Ba2PuRuO6 (Fm-3m)
functional: r2SCAN
formation energy: -2.7 eV/atom